silanol-terminated SiO2 (α-cristobalite, (101) face) with 4.9 single ≡Si–OH sites per nm², surface O atom (bonded to H and Si, and to In of the adsorbate; 0.1 Å above the adsorbate-free surface's top heavy atom) beside the adsorbed product of the step O-InMe2* → O-In(CH2)* + CH4 (earlier: InMe3 binds at O-H and loses Me as CH4), 0.61 nm⁻² coverage / HSE06 ΔSCF on r2SCAN+rVV10 geometries (remark: its lab check passed, but had no case like this; the product may have lower forms) / EB(O 1s) (adsorbate-free surface E_vac = 0, calibrated to one experimental line) 539.12 eV / XPS chemical shift of O 1s from the substrate component 1.17 eV
monoclinic HfO2 in P21/c, Ca on Hf's site next to W on Hf's site, charge -2, spin 1, about C1 symmetry, nucleus: O with 1 W at 1.97 Å, 1 Hf at 2.00 Å and 1 Ca at 2.34 Å, 1.97 Å from the atom with the most spin / DD-PBE0 on HSE06 geometries / ¹⁷O A_iso 0.77 MHz / A_dip(¹⁷O) (A∥ = A_iso + 2A_dip) -2.87 MHz / ¹⁷O quadrupole coupling constant -2.81 MHz / Voronoi atomic spin population ρ 0.070 electrons